Relaxed structures from a DFT study of an O vacancy near the interface of HfO2/SiO2 on Si0.75Ge0.25(001) strained to Si

They can include metastable forms and reference structures, such as a clean host or a free molecule. Learned potentials proposed many of the starting structures, and made any amorphous part.

A reaction's end (Ge22H6Hf33O129SSi100), relaxed in r2SCAN:
291
Lattice="10.8885 0 0 0 10.8885 0 1.0626 -0.3853 38.1647" pbc="T T T"
O 2.84 2.774 0.084
O 8.307 8.144 0.127
Si 4.049 3.868 0.219
Si 9.476 9.275 0.194
Si 1.594 1.754 0.327
Si 1.998 7.064 0.292
Si 4.066 9.398 0.273
Si 7.204 6.986 0.395
Si 7.503 1.806 0.486
Si 9.141 3.578 0.48
Ge 2.827 0.065 1.538
Si 0.242 8.145 1.496
Si 8.517 0.057 1.632
Si 5.677 2.781 1.606
Si 3.073 5.514 1.636
Ge 5.586 8.188 1.62
Ge 8.302 5.396 1.727
Ge 0.065 2.763 1.76
Si 4.292 1.384 2.934
Ge 1.555 4.221 2.99
Si 9.804 6.798 2.957
Si 1.517 9.531 2.965
Ge 7.016 9.621 2.961
Si 6.915 4.102 3.13
Si 4.335 6.818 3.106
Si 9.765 1.304 3.171
Ge 8.395 8.167 4.341
Si 5.61 0.05 4.367
Ge 2.927 2.746 4.35
Si 8.344 2.724 4.422
Si 0.198 5.517 4.428
Si 2.909 8.211 4.364
Si 0.257 -0.034 4.464
Si 5.651 5.486 4.509
Si 6.972 1.378 5.745
Si 1.561 6.865 5.747
Si 1.585 1.38 5.801
Si 4.255 4.118 5.772
Si 9.732 4.107 5.776
Si 7.037 6.843 5.827
Si 9.734 9.53 5.761
Si 4.28 9.56 5.764
Ge 8.351 0.011 7.125
Ge 5.607 2.731 7.13
Ge 2.902 5.493 7.149
Si 2.961 0.055 7.163
Si 0.205 2.745 7.158
Si 8.409 5.482 7.171
Si 5.647 8.209 7.167
Ge 11.061 8.162 7.157
Si 9.728 1.376 8.516
Si 1.545 4.122 8.543
Ge 6.99 4.127 8.534
Si 4.301 6.83 8.541
Ge 1.555 9.58 8.533
Si 4.29 1.391 8.577
Si 9.724 6.816 8.595
Si 7.002 9.555 8.559
Si 11.025 0.013 9.906
Si 5.687 0.057 9.93
Ge 8.345 2.696 9.94
Si 2.95 2.812 9.898
Si 5.621 5.478 9.934
Si 11.107 5.472 9.944
Ge 2.935 8.182 9.95
Si 8.351 8.195 9.935
Si 1.549 1.412 11.117
Si 9.702 4.122 11.241
Si 6.971 6.838 11.275
Si 4.35 9.583 11.254
Si 9.678 9.553 11.349
Si 6.989 1.361 11.419
Si 4.309 4.132 11.365
Si 1.555 6.823 11.361
Ge 2.947 0.118 12.492
Ge 11.056 2.688 12.514
Ge 8.333 5.464 12.649
Si 2.999 5.557 12.732
Ge 5.646 8.21 12.708
Si 11.05 8.187 12.705
Si 8.314 -0.035 12.811
Si 5.666 2.774 12.793
Ge 1.55 4.1 13.874
Si 1.62 9.616 13.86
Si 9.757 1.349 14.014
Si 4.276 1.345 14.06
Si 9.661 6.839 14.086
Si 7.011 4.163 14.194
Si 4.285 6.935 14.221
Ge 6.988 9.473 14.351
Si 2.632 2.522 15.204
Si 10.901 5.236 15.226
Si 0.52 0.231 15.255
Si 8.731 2.972 15.318
Si 3.208 8.783 15.352
Si 5.024 10.425 15.392
Si 6.087 5.991 15.453
Si 7.993 7.602 15.599
O 1.557 1.406 15.734
O 9.836 4.101 15.808
H 0.788 5.865 16.317
O 3.106 3.322 16.535
O 8.259 2.141 16.649
O 11.09 10.322 16.657
H 5.277 -0.03 16.801
O 2.363 8.693 16.802
O 5.434 5.688 16.943
O 8.602 7.809 17.147
Si 1.146 9.419 17.631
O 6.559 3.57 17.895
Si 7.921 2.713 18.129
Si 2.675 3.415 18.091
O 1.151 4.01 18.239
Si 5.46 4.705 18.225
O 10.08 5.888 18.178
Si 9.666 7.443 18.34
O 11.027 8.326 18.271
H 5.414 8.501 18.251
O 9.293 3.448 18.631
O 2.751 1.939 18.742
O 3.944 4.28 18.668
Si 10.565 4.473 18.82
O 1.872 10.313 18.79
O 7.45 1.567 19.141
S 4.552 8.052 19.183
H 3.828 9.194 19.163
O 6.099 5.495 19.476
Si 2.071 0.802 19.662
O 8.948 7.691 19.797
O 0.601 1.373 20.057
O 6.734 10.124 20.158
Si 7.573 0.597 20.424
O 10.76 4.702 20.395
O 9.175 0.321 20.567
O 2.939 0.529 20.991
Si 6.417 5.135 21.02
Si 10.43 1.069 21.22
O 7.855 4.484 21.316
Si 9.169 7.972 21.388
Hf 5.963 8.783 21.389
O 5.283 4.108 21.591
O 6.359 6.616 21.701
O 10.347 8.936 21.731
O 7.12 1.251 21.82
O 3.28 5.739 21.837
Hf 9.752 4.468 22.018
O 10.068 2.424 22.102
O 9.322 6.57 22.25
O 4.17 8.214 22.2
O 7.818 8.539 22.187
O 2.847 3.112 22.303
O 1.568 7.679 22.296
Si 3.892 4.326 22.357
O 11.074 0.268 22.475
Si 3.013 7.143 22.583
O 5.358 10.293 22.693
Hf 3.155 0.992 22.927
O 11.322 4.824 23.322
Hf 0.686 9.209 23.272
O 2.565 9.941 23.449
Hf 7.569 6.619 23.504
Hf 6.571 0.827 23.675
O 4.894 1.939 23.729
O 1.612 1.786 23.901
O 3.845 4.55 24.015
O 6.478 4.973 23.989
Hf 10.448 1.51 24.126
O 8.875 4.84 24.123
O 8.425 1.948 24.184
O 3.324 7.137 24.248
Hf 1.85 3.798 24.348
O 5.882 7.567 24.262
Hf 4.459 9.156 24.262
O 11.471 7.798 24.81
Hf 10.432 6.012 24.912
O 10.637 10.56 24.879
O 8.731 7.429 24.959
O 6.24 10.11 25.014
O 3.73 0.307 25.206
Hf 7.516 3.573 25.174
Hf 5.042 5.877 25.165
O 11.004 3.044 25.418
O 6.575 1.635 25.689
O 1.373 5.445 25.659
Hf 4.539 2.168 25.865
O 2.718 2.985 26.073
O 5.593 3.972 26.101
Hf 2.161 7.286 26.175
O 3.712 8.747 26.173
O 6.705 6.23 26.502
O 3.763 5.989 26.686
O 8.603 9.738 26.68
O 9.781 5.965 26.782
Hf 10.524 10.387 26.941
Hf 6.82 10.615 26.89
O 1.453 0.744 26.995
Hf 8.294 7.555 26.951
O 1.277 9.086 27.025
Hf 3.022 10.443 27.048
O 7.997 3.719 27.07
O 9.925 1.419 27.182
Hf 0.942 2.685 27.323
O 4.688 0.864 27.505
O 6.483 8.794 27.707
Hf 6.512 4.879 28.065
O 1.954 6.881 28.243
O 9.97 7.914 28.186
O 7.262 1.095 28.336
O 10.386 3.877 28.363
Hf 8.876 2.454 28.53
O 2.236 3.766 28.488
O 4.902 3.643 28.631
Hf 3.383 5.444 28.664
O 8.022 6.137 28.725
Hf 9.953 5.819 28.916
O 5.228 6.362 29.018
O 2.772 9.695 29.015
O 10.62 10.306 29.026
Hf 0.833 8.48 29.132
Hf 5.594 1.841 29.357
O 0.925 1.834 29.503
Hf 5.761 8.307 29.542
O 7.299 3.426 29.561
O 5.404 10.461 29.822
O 3.725 1.478 30.054
O 11.067 6.907 30.276
O 9.276 1.843 30.43
Hf 2.355 2.939 30.361
O 2.9 5.082 30.55
O 7.382 8.193 30.517
Hf 10.897 0.458 30.738
Hf 3.596 10.333 30.672
O 9.535 4.632 30.895
O 4.396 8.442 31.042
O 0.923 9.332 31.04
O 5.849 2.468 31.395
Hf 7.926 3.208 31.549
O 1.944 0.828 31.759
O 1.05 3.654 31.815
Si 10.572 4.472 32.114
Si 7.708 8.377 32.088
O 3.498 3.348 32.232
O 7.067 4.895 32.222
Hf 11.161 7.837 32.292
O 9.88 0.06 32.433
O 2.387 7.181 32.418
O 9.167 7.812 32.355
O 7.459 9.921 32.475
Hf 2.509 5.152 32.619
Si 4.831 2.568 32.669
O 7.806 1.675 32.789
O 11.229 5.782 32.782
O 6.494 7.559 32.896
O 3.206 9.808 32.857
O 4.259 1.087 33.048
Si 8.408 0.215 33.08
Si 2.745 0.446 33.147
O 4.718 5.913 33.094
Hf 4.049 7.922 33.109
O 9.748 3.558 33.213
Si 6.368 5.907 33.234
O 5.44 3.293 34
O 11.194 8.697 34.083
O 1.92 0.757 34.464
O 2.432 5.164 34.584
O 7.181 5.814 34.648
O 8.262 0.037 34.706
Si 9.97 3.41 34.872
O 3.413 7.579 34.971
O 11.499 2.863 35.209
O 8.78 2.484 35.417
O 9.631 4.891 35.414
O 9.255 7.448 35.391
O 3.482 2.521 35.481
Si 5.109 2.775 35.526
Si 10.754 8.117 35.513
Si 1.949 1.942 35.579
Si 8.483 6.039 35.605
Si 2.434 6.421 35.597
Si 7.798 1.214 35.709
O 6.186 1.541 35.666
O 11.816 6.955 35.882
O 5.443 3.774 36.776
O 10.811 9.196 36.761
O 1.852 1.257 37.046
O 2.842 5.852 37.07
O 7.867 5.97 37.108
O 8.117 0.753 37.217
H 5.779 9.586 37.231
H 10.706 3.63 37.33
O 4.011 7.916 37.967

A reaction's end (Ge22H6Hf33O129SSi100), relaxed in r2SCAN:
291
Lattice="10.8885 0 0 0 10.8885 0 1.0626 -0.3853 38.1647" pbc="T T T"
O 2.826 2.795 0.107
O 8.29 8.166 0.139
Si 4.041 3.883 0.209
Si 9.467 9.29 0.177
Si 1.582 1.769 0.324
Si 1.987 7.076 0.279
Si 4.051 9.416 0.257
Si 7.192 7 0.381
Si 7.495 1.821 0.472
Si 9.132 3.596 0.468
Ge 2.816 0.081 1.53
Si 0.23 8.159 1.482
Si 8.513 0.076 1.619
Si 5.67 2.798 1.594
Si 3.066 5.533 1.626
Ge 5.571 8.205 1.603
Ge 8.29 5.412 1.716
Ge 0.051 2.78 1.753
Si 4.28 1.403 2.919
Si 9.79 6.817 2.942
Ge 7 9.644 2.937
Ge 1.541 4.243 2.973
Si 1.503 9.548 2.95
Si 6.902 4.12 3.119
Si 4.322 6.84 3.094
Si 9.751 1.323 3.162
Si 5.597 0.069 4.348
Ge 2.913 2.767 4.33
Ge 8.377 8.19 4.317
Si 8.33 2.744 4.41
Si 0.184 5.537 4.411
Si 2.894 8.231 4.35
Si 0.244 -0.015 4.45
Si 5.638 5.507 4.496
Si 6.954 1.398 5.726
Si 1.545 6.885 5.73
Si 4.265 9.584 5.745
Si 9.714 9.55 5.739
Si 1.57 1.404 5.782
Si 4.236 4.139 5.753
Si 9.717 4.13 5.759
Si 7.022 6.87 5.807
Ge 8.333 0.032 7.104
Si 2.947 0.081 7.142
Ge 5.589 2.752 7.109
Si 11.08 2.771 7.139
Ge 2.882 5.511 7.131
Si 8.396 5.512 7.149
Si 5.628 8.232 7.148
Ge 11.038 8.18 7.133
Si 9.708 1.403 8.488
Si 1.527 4.144 8.532
Ge 6.967 4.163 8.5
Si 4.277 6.853 8.519
Ge 1.531 9.606 8.498
Si 6.985 9.576 8.537
Si 4.27 1.418 8.558
Si 9.712 6.836 8.579
Si 11.011 0.044 9.874
Si 5.667 0.078 9.904
Ge 8.333 2.745 9.898
Si 2.934 2.838 9.886
Si 5.597 5.502 9.912
Si 11.089 5.495 9.938
Ge 2.893 8.198 9.916
Si 8.334 8.217 9.912
Si 1.526 1.437 11.097
Si 9.68 4.147 11.233
Si 6.964 6.847 11.248
Si 4.298 9.611 11.205
Si 9.675 9.573 11.31
Si 6.955 1.429 11.36
Si 4.284 4.17 11.355
Si 1.531 6.85 11.36
Ge 2.908 0.129 12.471
Ge 11.047 2.718 12.501
Ge 5.572 8.187 12.64
Si 8.355 0.079 12.71
Ge 8.298 5.469 12.65
Si 2.98 5.59 12.741
Si 11.034 8.228 12.703
Si 5.636 2.807 12.777
Ge 1.525 4.131 13.877
Si 1.618 9.628 13.869
Si 4.21 1.396 14.017
Si 9.769 1.378 14.018
Ge 6.733 9.776 14.045
Si 9.646 6.851 14.06
Si 6.992 4.152 14.203
Si 4.277 6.97 14.246
Si 2.591 2.552 15.213
Si 10.878 5.257 15.227
Si 0.507 0.224 15.272
Si 8.718 2.966 15.334
H 7.543 8.844 15.288
Si 3.191 8.805 15.395
Si 4.923 10.527 15.419
Si 6.034 5.947 15.485
O 1.525 1.424 15.727
Si 8.042 7.38 15.731
O 9.792 4.137 15.788
H 0.756 5.898 16.313
O 3.115 3.32 16.531
O 11.07 10.3 16.65
O 8.306 2.099 16.652
H 5.383 0.083 16.759
O 2.324 8.689 16.796
O 5.368 5.624 16.936
O 8.648 7.644 17.212
Si 1.13 9.419 17.664
O 6.599 3.556 17.776
Si 7.942 2.7 18.132
Si 2.713 3.362 18.11
Si 5.491 4.651 18.233
O 10.186 5.835 18.223
O 1.191 3.95 18.256
O 11.03 8.303 18.276
Si 9.728 7.363 18.427
O 9.324 3.425 18.611
O 2.807 1.872 18.703
O 3.982 4.216 18.684
O 1.793 10.33 18.807
Si 10.616 4.407 18.87
S 4.9 8.354 19.007
O 7.433 1.614 19.177
H 4.034 7.372 19.316
O 6.182 5.364 19.48
Si 2.105 0.787 19.68
O 8.992 7.623 19.843
O 0.674 1.45 20.093
O 6.835 10.158 20.221
O 10.789 4.627 20.437
O 9.242 0.407 20.529
Si 7.628 0.635 20.461
O 2.966 0.519 21.002
Si 6.423 5.087 21.05
Si 10.492 1.107 21.237
Hf 5.89 8.75 21.25
O 7.868 4.461 21.377
Si 9.149 7.96 21.435
O 5.278 4.064 21.605
O 6.32 6.569 21.703
O 3.287 5.723 21.846
O 10.305 8.954 21.768
O 7.188 1.287 21.86
Hf 9.76 4.461 22.071
O 10.106 2.428 22.153
O 4.19 8.198 22.247
O 7.763 8.478 22.166
O 2.841 3.096 22.317
O 9.346 6.562 22.295
O 1.575 7.678 22.288
Si 3.891 4.306 22.371
O 11.114 0.267 22.474
Si 3.017 7.13 22.591
O 5.259 10.368 22.688
Hf 3.199 0.954 22.936
O 11.343 4.829 23.345
Hf 0.692 9.2 23.279
Hf 7.545 6.62 23.496
O 2.563 9.928 23.481
Hf 6.551 0.813 23.669
O 4.903 1.968 23.753
O 1.642 1.761 23.934
O 3.847 4.532 24.03
O 6.485 4.956 24.006
Hf 10.469 1.493 24.141
O 8.887 4.812 24.141
O 8.447 1.93 24.222
Hf 4.484 9.142 24.244
O 3.315 7.108 24.258
O 5.88 7.538 24.299
Hf 1.859 3.772 24.359
O 11.472 7.784 24.815
Hf 10.433 6.004 24.919
O 10.642 10.535 24.883
O 8.718 7.407 24.968
O 6.276 10.076 24.987
O 3.763 0.3 25.22
Hf 7.529 3.551 25.178
Hf 5.043 5.856 25.178
O 11.013 3.031 25.429
O 6.574 1.606 25.699
O 1.367 5.433 25.686
Hf 4.544 2.166 25.874
O 2.723 2.981 26.099
O 5.605 3.957 26.124
Hf 2.166 7.273 26.17
O 3.714 8.737 26.165
O 6.7 6.219 26.529
O 3.766 5.974 26.701
O 8.609 9.718 26.689
O 9.771 5.95 26.791
Hf 10.53 10.369 26.939
Hf 6.83 10.604 26.869
O 1.458 0.73 26.999
Hf 8.29 7.537 26.952
O 1.28 9.071 27.03
Hf 3.033 10.43 27.037
O 8 3.699 27.082
O 9.931 1.401 27.186
Hf 0.947 2.672 27.325
O 4.686 0.856 27.523
O 6.472 8.793 27.708
Hf 6.51 4.861 28.073
O 9.974 7.897 28.193
O 7.264 1.069 28.34
O 1.957 6.87 28.254
O 10.385 3.857 28.374
Hf 8.874 2.433 28.526
O 2.229 3.76 28.505
O 4.896 3.63 28.65
Hf 3.383 5.435 28.669
O 8.023 6.113 28.744
Hf 9.953 5.804 28.912
O 5.226 6.352 29.034
O 2.78 9.677 29.011
O 10.622 10.291 29.033
Hf 0.838 8.465 29.128
Hf 5.591 1.815 29.354
O 0.929 1.817 29.517
Hf 5.757 8.3 29.537
O 7.295 3.397 29.568
O 5.397 10.45 29.842
O 3.723 1.463 30.073
O 11.065 6.896 30.286
O 9.274 1.826 30.438
Hf 2.358 2.927 30.366
O 7.38 8.193 30.514
O 2.901 5.076 30.564
Hf 10.895 0.445 30.737
Hf 3.582 10.319 30.672
O 9.531 4.614 30.906
O 0.939 9.32 31.042
O 4.392 8.428 31.05
O 5.85 2.447 31.406
Hf 7.923 3.189 31.542
O 1.944 0.814 31.775
O 1.051 3.643 31.825
Si 10.572 4.46 32.118
Si 7.706 8.371 32.083
O 3.497 3.337 32.244
O 7.068 4.879 32.226
Hf 11.159 7.824 32.275
O 9.882 0.042 32.442
O 2.383 7.171 32.427
O 9.165 7.806 32.359
O 7.455 9.912 32.487
Hf 2.505 5.141 32.615
Si 4.83 2.556 32.672
O 7.812 1.668 32.807
O 11.224 5.771 32.789
O 6.494 7.547 32.892
O 3.212 9.798 32.874
Si 8.41 0.204 33.082
O 4.258 1.085 33.083
O 4.718 5.901 33.101
Hf 4.051 7.913 33.098
Si 2.748 0.435 33.156
O 9.752 3.548 33.226
Si 6.367 5.897 33.227
O 5.439 3.29 34.004
O 11.2 8.687 34.077
O 1.92 0.748 34.477
O 2.425 5.154 34.591
O 7.182 5.808 34.647
O 8.262 0.029 34.714
Si 9.969 3.406 34.875
O 3.417 7.575 34.977
O 11.495 2.859 35.226
O 8.782 2.481 35.437
O 9.63 4.885 35.429
O 9.257 7.444 35.4
O 3.48 2.519 35.503
Si 5.105 2.773 35.521
Si 10.758 8.113 35.502
Si 1.946 1.939 35.578
Si 8.482 6.035 35.595
Si 2.434 6.419 35.587
Si 7.795 1.212 35.704
O 6.183 1.542 35.68
O 11.82 6.96 35.902
O 5.437 3.778 36.775
O 10.803 9.202 36.752
O 1.844 1.26 37.054
O 2.843 5.851 37.071
O 7.861 5.977 37.104
O 8.107 0.75 37.22
H 5.764 9.607 37.218
H 10.715 3.659 37.33
O 3.99 7.939 37.966

A reaction's end (Ge22H6Hf33O129SSi100), relaxed in r2SCAN:
291
Lattice="10.8885 0 0 0 10.8885 0 1.0626 -0.3853 38.1647" pbc="T T T"
O 2.842 2.795 0.078
O 8.31 8.166 0.122
Si 4.051 3.89 0.217
Si 9.479 9.298 0.193
Si 1.596 1.775 0.328
Si 2.003 7.087 0.291
Si 4.071 9.419 0.276
Si 7.207 7.008 0.397
Si 7.507 1.831 0.485
Si 9.146 3.602 0.481
Ge 2.831 0.087 1.541
Si 0.247 8.169 1.493
Si 8.521 0.082 1.63
Si 5.681 2.806 1.604
Si 3.075 5.537 1.633
Ge 5.59 8.21 1.625
Ge 8.307 5.421 1.73
Ge 0.069 2.785 1.762
Si 4.297 1.409 2.934
Ge 1.56 4.245 2.99
Si 9.812 6.824 2.956
Si 1.52 9.554 2.967
Ge 7.022 9.647 2.961
Si 6.917 4.127 3.131
Si 4.336 6.838 3.107
Si 9.767 1.326 3.173
Ge 8.408 8.198 4.34
Si 5.618 0.076 4.367
Si 8.346 2.749 4.423
Ge 2.935 2.772 4.351
Si 0.205 5.543 4.428
Si 2.913 8.234 4.365
Si 0.26 -0.011 4.467
Si 5.652 5.508 4.513
Si 1.591 1.405 5.796
Si 6.976 1.404 5.751
Si 4.26 4.137 5.784
Si 9.736 4.134 5.772
Si 1.567 6.889 5.751
Si 7.043 6.875 5.813
Si 4.287 9.586 5.761
Si 9.741 9.557 5.775
Ge 8.357 0.047 7.137
Ge 5.607 2.744 7.148
Si 2.97 0.082 7.158
Si 0.212 2.77 7.151
Ge 2.909 5.52 7.157
Si 8.406 5.514 7.156
Si 5.666 8.244 7.159
Ge 11.071 8.184 7.168
Si 9.741 1.414 8.525
Si 1.546 4.139 8.541
Ge 6.999 4.159 8.524
Si 4.328 6.863 8.528
Ge 1.574 9.611 8.533
Si 4.287 1.398 8.599
Si 9.712 6.839 8.589
Si 7.002 9.596 8.569
Si 11.045 0.045 9.907
Si 2.942 2.826 9.907
Ge 8.358 2.751 9.94
Si 5.631 5.502 9.928
Si 11.085 5.48 9.926
Ge 2.985 8.227 9.934
Si 8.359 8.241 9.933
Si 5.685 0.074 9.974
Si 1.55 1.431 11.152
Si 9.709 4.147 11.285
Si 1.564 6.851 11.261
Si 6.979 6.875 11.259
Si 4.369 9.585 11.329
Si 9.695 9.597 11.345
Si 7.001 1.429 11.417
Si 4.309 4.153 11.351
Ge 2.962 0.154 12.542
Ge 11.027 2.674 12.569
Si 11.13 8.217 12.625
Si 2.928 5.556 12.651
Ge 8.354 5.558 12.658
Si 8.321 0.028 12.789
Si 5.671 2.837 12.813
Ge 5.662 8.15 12.775
Ge 1.552 4.099 13.874
Si 1.616 9.634 13.883
Si 9.795 6.88 14.027
Si 4.312 1.386 14.104
Si 9.735 1.357 14.113
Si 7.022 4.29 14.186
Si 4.146 6.874 14.185
Ge 7.013 9.521 14.309
Si 2.626 2.53 15.229
Si 10.932 5.248 15.242
H 9.805 9.608 15.207
Si 8.686 3.06 15.333
Si 3.252 8.789 15.318
Si 0.519 0.177 15.357
Si 5.061 10.423 15.387
Si 8.883 8.473 15.478
Si 5.649 5.737 15.576
O 1.556 1.395 15.691
O 9.829 4.147 15.828
H 0.807 5.869 16.347
O 8.054 2.319 16.644
O 2.961 3.309 16.607
H 5.305 -0.08 16.808
O 5.081 4.875 16.836
S 6.261 7.467 16.779
O 2.54 8.629 16.824
O 11.327 10.321 16.837
O 9.044 8.097 17.082
H 5.021 7.428 17.309
Si 1.367 9.325 17.729
Si 2.504 3.297 18.149
Si 7.843 2.62 18.216
O 10.018 5.883 18.168
O 0.994 3.903 18.265
O 6.372 3.27 18.399
Si 5.241 4.418 18.372
Si 9.853 7.484 18.355
O 11.314 8.179 18.383
O 2.6 1.79 18.695
O 9.171 3.446 18.686
Si 10.45 4.46 18.831
O 3.728 4.093 18.89
O 2.072 10.129 18.942
O 7.675 1.255 19.03
O 5.868 5.479 19.436
Si 2.065 0.668 19.708
O 9.057 7.749 19.773
O 11.419 1.121 20.037
O 6.66 9.986 20.136
Si 7.55 0.443 20.411
O 10.695 4.713 20.398
O 9.111 0.121 20.761
Si 6.362 5.121 20.95
O 2.935 0.577 21.058
O 7.81 4.473 21.233
Si 10.397 0.941 21.251
Si 9.207 7.949 21.381
Hf 5.988 8.73 21.472
O 5.269 4.095 21.611
O 6.368 6.6 21.64
O 7.013 1.198 21.731
O 3.251 5.714 21.834
O 10.366 8.903 21.8
Hf 9.694 4.4 22.001
O 4.131 8.189 22.036
O 10.051 2.353 22.054
O 9.311 6.523 22.212
O 7.853 8.508 22.201
O 1.54 7.642 22.338
O 2.82 3.111 22.351
Si 3.876 4.319 22.365
O 11.107 0.239 22.529
Si 3.009 7.14 22.54
O 5.408 10.224 22.725
Hf 3.124 1.002 22.973
O 11.277 4.768 23.311
Hf 0.7 9.188 23.314
Hf 7.582 6.591 23.472
O 2.597 9.908 23.46
Hf 6.568 0.828 23.646
O 4.889 1.921 23.727
O 1.584 1.784 23.938
O 3.837 4.558 24.023
O 6.463 4.971 23.979
Hf 10.435 1.503 24.135
O 8.401 1.948 24.131
O 8.852 4.826 24.102
O 3.352 7.168 24.214
O 5.882 7.58 24.176
Hf 1.836 3.8 24.346
Hf 4.446 9.16 24.283
O 11.455 7.79 24.846
Hf 10.425 5.993 24.895
O 8.723 7.408 24.932
O 10.627 10.565 24.906
O 6.215 10.131 25.035
Hf 5.039 5.894 25.142
O 3.707 0.315 25.217
Hf 7.496 3.569 25.168
O 10.982 3.046 25.431
O 1.376 5.449 25.633
O 6.576 1.648 25.678
Hf 4.537 2.173 25.872
O 2.712 2.982 26.074
O 5.587 3.983 26.095
Hf 2.159 7.285 26.178
O 3.717 8.746 26.187
O 6.69 6.253 26.481
O 3.76 5.991 26.671
O 8.597 9.735 26.671
O 9.778 5.963 26.765
Hf 6.819 -0.266 26.897
Hf 8.295 7.557 26.931
O 1.447 0.744 27.013
O 1.285 9.093 27.031
Hf 10.515 10.382 26.959
O 7.992 3.731 27.058
Hf 3.017 10.448 27.06
O 9.914 1.416 27.193
Hf 0.936 2.684 27.325
O 4.689 0.872 27.505
O 6.482 8.803 27.708
Hf 6.506 4.893 28.048
O 1.946 6.876 28.235
O 9.979 7.923 28.163
O 7.257 1.112 28.336
O 10.382 3.887 28.36
Hf 8.87 2.468 28.531
O 2.232 3.769 28.485
O 4.898 3.654 28.618
Hf 3.384 5.442 28.657
O 8.02 6.153 28.702
Hf 9.951 5.83 28.906
O 5.225 6.37 29.007
O 2.772 9.697 29.024
O 10.613 10.305 29.04
Hf 0.836 8.486 29.137
Hf 5.592 1.855 29.358
O 0.917 1.843 29.506
Hf 5.761 8.313 29.541
O 7.294 3.446 29.556
O 5.406 10.473 29.821
O 3.721 1.488 30.05
O 11.06 6.917 30.27
O 9.269 1.856 30.428
Hf 2.349 2.947 30.363
O 2.901 5.091 30.543
O 7.38 8.197 30.517
Hf 10.893 0.468 30.745
Hf 3.601 10.345 30.677
O 9.532 4.648 30.888
O 4.399 8.453 31.043
O 0.921 9.341 31.045
O 5.844 2.487 31.391
Hf 7.922 3.224 31.547
O 1.942 0.84 31.76
O 1.046 3.669 31.811
Si 10.568 4.487 32.109
Si 7.705 8.389 32.088
O 3.493 3.359 32.231
O 7.067 4.911 32.222
Hf 11.158 7.85 32.297
O 9.874 0.076 32.437
O 2.387 7.193 32.413
O 9.165 7.826 32.355
O 7.456 9.935 32.47
Hf 2.506 5.165 32.618
Si 4.827 2.583 32.668
O 7.798 1.689 32.784
O 11.226 5.796 32.777
O 6.492 7.573 32.899
O 3.206 9.821 32.856
O 4.259 1.099 33.041
Si 8.4 0.23 33.08
Si 2.745 0.459 33.148
O 4.717 5.925 33.094
Hf 4.049 7.934 33.11
O 9.742 3.573 33.207
Si 6.367 5.921 33.237
O 5.438 3.308 33.997
O 11.193 8.713 34.082
O 1.921 0.77 34.465
O 2.429 5.181 34.581
O 7.18 5.828 34.65
O 8.252 0.053 34.705
Si 9.967 3.426 34.868
O 3.409 7.595 34.968
O 11.496 2.876 35.202
O 8.775 2.5 35.409
O 9.63 4.907 35.409
O 9.253 7.464 35.388
O 3.479 2.54 35.475
Si 5.106 2.794 35.526
Si 10.752 8.134 35.514
Si 1.947 1.958 35.579
Si 8.483 6.055 35.606
Si 2.431 6.437 35.597
Si 7.794 1.232 35.71
O 6.181 1.558 35.666
O 11.812 6.97 35.879
O 5.442 3.796 36.772
O 10.812 9.216 36.758
O 1.852 1.277 37.047
O 2.844 5.873 37.069
O 7.871 5.988 37.11
O 8.119 0.776 37.217
H 5.786 9.609 37.236
H 10.71 3.655 37.33
O 4.019 7.937 37.962
